Calculated properties

Task: estimate the PBEsol result for Nb2SnO6 [C2/c, monoclinic].
Answer: computed bandgap 1.70 eV
Measurements on Nb2SnO6 (C2/c) find an optical gap of 2.3 eV (powder, diffuse reflectance).

Q: What does LDA give for Hf4C2AsSe [P-6m2, hexagonal] (-2.25% biaxial strain in the (0001) plane, other dimensions held)?
A: The average DOS within approximately ±0.2 eV of the Fermi level is 0.303 states/eV per atom.